[r2SCAN meta-GGA] ZrNi2B2 [I4/mmm], (110) facet, without spin polarization: surface energy = 2.75 J m⁻²
[r2SCAN meta-GGA] Cd11Ti(CN2)12 [C2/m], (33-1) surface: surface energy = 0.43 J m⁻²
[r2SCAN meta-GGA] Zn16Si16Sb31As [C2], (20-1) facet (remark: may be polar): surface energy = 0.72 J m⁻²
[r2SCAN meta-GGA] PmAg2Cd [Fm-3m], (110) facet: surface energy = 0.94 J m⁻²
[r2SCAN+rVV10] Ca4Sb2Te [Fd-3m], (210) surface: surface energy = 0.65 J m⁻²
[DFT (PBEsol)] Y2Ni2Cu [Immm], (011) facet, without spin polarization: surface energy = 1.43 J m⁻²
[r2SCAN+rVV10] antimony triazide [R-3], (11-20) facet: surface energy = 0.21 J m⁻²
[r2SCAN+rVV10] In5As3S3 [Pmm2], (100) facet: surface energy = 0.60 J m⁻²
[r2SCAN+rVV10] magnesium zirconate [R-3], (10-14) facet: surface energy = 1.31 J m⁻²
[r2SCAN meta-GGA] HfZrCuSi4 [Cmcm], (150) facet: surface energy = 1.83 J m⁻²
[r2SCAN meta-GGA] Hf3Co2Au3 [P-62m], (21-31) facet: surface energy = 1.92 J m⁻²
[r2SCAN meta-GGA] B20 rhenium monosilicide, (321) facet: surface energy = 2.65 J m⁻²